| crystal | theory | Ec − EF at the interface [eV] |
|---|---|---|
| Ag(111) on MgAl2O4(001) (spinel structure) | r2SCAN+rVV10 with HSE06 band edges | 3.30 |